DFT (PBEsol) gives randomly placed W atoms on Ru sites in Ru (space group P63/mmc) (12.0 per 100 lattice sites) a smallest nearest-neighbour separation between tungsten atoms of 2.67 Å, a shortest W–Ru distance of 2.57 Å and a smallest nearest-neighbour separation between ruthenium atoms of 2.59 Å.
r2SCAN + T-matrix predicts that P on N's site in wurtzite AlN (space group P63mc) (charge +1, 1 unpaired electron) (remark: not checked against measurements; the defect's scattering is probably a little low; a charged defect's resonance can depend on the cell's size; leaves out scattering by the defect's spin or reorientation) has a lowest phonon scattering resonance frequency (sharp or broad) from phase-shift analysis of 4.1 THz.
PBEsol ΔSCF on r2SCAN geometries gives C on O's site next to interstitial Li in α-quartz SiO2 (space group P3221) (charge -1, atom: C with 3 Si at 1.75 to 1.77 Å, part of the defect) (remark: such values missed their lab check) a C 1s core-level binding energy shift relative to substitutional C on the Si site in charge state 0 of -10.95 eV.
r2SCAN + defect scattering theory gives the C_Al-derived rearranged defect in orthorhombic Al₆Re (space group Cmcm, orthorhombic) (started at the Al 8e position) (remark: not checked against measurements; only the initial slope, as a whole at.% may add far less; a host atom left its site as it relaxed; another form has nearly the same energy) a Δρ_0,avg/c in the dilute limit of 98.6 μΩ cm per at.%, a Δρ_0,a/c in the dilute limit of 155 μΩ cm per at.%, a b-axis residual resistivity per atomic percent in the dilute limit of 79.5 μΩ cm per at.% and a c-axis residual resistivity per atomic percent in the dilute limit of 60.9 μΩ cm per at.%.
HSE06 (relaxed in HSE06) predicts that an interstitial O2 molecule in amorphous In-Ga oxide (In:Ga = 3:1) (remark: a learned potential made the glass; not checked against measurements, and a related check on crystals missed) has a site-to-site standard deviation of the 0/-1 thermodynamic transition level (sites beside voids) of 0.36 eV and a site-to-site standard deviation of the -1/-2 thermodynamic transition level (sites beside voids) of 0.20 eV.
DFT (r2SCAN) gives an O atom (bonded to 1 In and 2 Ga; 2.43 Å from the defect) at an O vacancy holding two H (charge +2; as one H on metal and a hydroxyl; the missing O was bonded to 2 Ga and 1 Zn; nearest metals Ga at 1.9 Å, Ga at 2.2 Å, Zn at 2.6 Å, Ga at 3.0 Å and Ga at 3.6 Å) in amorphous In-Ga-Zn oxide (In:Ga:Zn = 1:4:1) (remark: such values missed their lab check; a learned potential made the glass) a C_Q(¹⁷O) of 4.90 MHz and a η_Q of 0.73.
HSE06 on r2SCAN+rVV10 geometries predicts that wurtzite AlN with C on 2.08% of the anion sites and O on 2.08% of the anion sites (stress-free, Al48CN46O cell, lowest unconstrained path found for polarization reversal in 48 formula units) (remark: not checked against measurements) has a polarization switching barrier of 77.1 meV per formula unit.
RPBE on rescaled PBEsol geometries predicts that the solute Fe on the (111) surface of Pt (space group Fm-3m) (unreconstructed, with the B step (close-packed, with a triangular microfacet), on the vicinal (332) surface with terraces 12.8 Å wide, one Fe per 8.3 Å of step) (remark: the same calculation in r2SCAN+rVV10 missed its lab check) has a step-edge binding energy E_b (most favourable terrace site to most favourable step site, positive for attraction to the step) of 0.11 eV, a shift in step-edge energy per unit length for terrace-to-step transfer of iron of -13 meV/Å, a dilute-limit Boltzmann estimate of log10(best step site occupancy/best terrace site occupancy) at 25 °C of 1.8, a dilute-limit Boltzmann estimate of log10(best step site occupancy/best terrace site occupancy) at 200 °C of 1.2 and a dilute-limit Boltzmann estimate of log10(best step site occupancy/best terrace site occupancy) at 400 °C of 0.8.
ωB97M-V/C-PCM//B3LYP-D4 predicts that the combined attack of HF and H₃O⁺ on an InCl₂(H₂O)-NHIn(OH)₂(H₂O) cluster representing InN with In–N bond rupture in aqueous medium (1 M pre-complexed etchant, +3 explicit H2O, new metal-ligand bond forms first) (remark: this method missed its lab check; a structure keeps a stray imaginary mode; includes the metal's uptake of water; the metal may hold too few waters; forms with a further bridge, which can be much lower, were left out) has a ΔG_PC relative to isolated reactants (T = 25 °C) of -177.0 kJ mol⁻¹.
DFT (r2SCAN) predicts that Ni substituting for W at the coincidence interface of tetragonal WSi₂(110) with Ti-terminated TiN(111) (on the most open W position, 1 solute per 0.71 nm², 4:9 surface-cell ratio, 0.2° in-plane rotation, TiN under 1.2% and 0.4% strain) (remark: not checked against measurements; an idealized interface, with no sites tried inside the TiN) has an energy of the segregated solute minus that of the solute on a substitutional site in bulk WSi₂ of -2.40 eV.
HISS + one-dimensional multiphonon theory with HSE06 coupling predicts that Cd incorporated on the Ga sublattice (CdGa) in monoclinic Ga₂O₃ (Ga site with O coordination number 6 and average bond distance 2.00 Å, supercell moment 2 μB for charge +1, 1 μB for charge 0) (remark: the carrier moves to other atoms on the way, and a lower barrier may exist; the host also self-traps holes; such values missed their lab check badly, and real capture can be far faster) has a σ_p (direct multiphonon, 300 K, q = 0) of 2.8e-15 cm².
HSE06 ΔSCF on r2SCAN+rVV10 geometries predicts that a C atom (bonded to 2 H, O and C; one of 4 alike) of intact adsorbed Si(OEt)4 on bare monoclinic HfO2(-111) (coverage 0.76 per nm²) (remark: its lab check passed, but had no case like this) has an E_B(C 1s) (adsorbate-free surface E_vac = 0, calibrated to one experimental line) of 291.90 eV.
DFT (r2SCAN) predicts that oxygen interstitial close to the amorphous HfO₂/amorphous InGa₃Zn₂O₈ interface (0.7 Å from interface 1 in a-HfO₂, bonded to 2 O for q = +2 and to 2 Hf + 2 Zn for q = -2) (remark: one site in one model; shallow levels aren't counted; includes a wider rearrangement of the stack) has a stable charge state q at E_F = E_V (amorphous InGa₃Zn₂O₈) of 2 e and a stable charge state at the CBM of amorphous InGa₃Zn₂O₈ of -2 e.
r2SCAN+rVV10 predicts that the etch step *Ga + *OH + HBr(g) → *Ga-Br + H2O(g) (HBr turning OH into H2O) on (0001)-oriented GaN whose top Ga sites are 75% OH-covered and otherwise H₂O-covered (1.05 nm² slab cell) (remark: not checked against measurements; a better way to the gas may need less; a higher saddle may lie on the way; other bonds change too; the polar slab has an unscreened field; the saddle covers only a later part of the step; the saddle may be that of another motion; the surface is metastable, as it has a lower form) has an overall activation energy with desorption included, taken as the largest climb from any state to a later one of 0.39 eV.
G0W0@ωB97X-D3(BJ)//ωB97X-D3(BJ) gives gaseous Al(iBu)Cl2 (name: dichloro(isobutyl)aluminium) a vertical ionization energy from occupied level 1 (counted from the HOMO, degenerate levels as one) of 10.5 eV.
DFT (r2SCAN) predicts that diamond (Fd-3m) with In on 1.56% of the C sites (2.8×10²¹ cm⁻³) (periodic array of neutral dopants, at the undoped r2SCAN lattice, no spin-orbit coupling) (remark: not checked against measurements) has a host-core-aligned shift of the conduction band minimum (CBM) with doping of 0.050 eV, a CBM spectral weight of 88 %, an In-projected weight of the conduction-band edge of 3.5 % and a minority-spin CBM minus majority-spin CBM of 0.020 eV.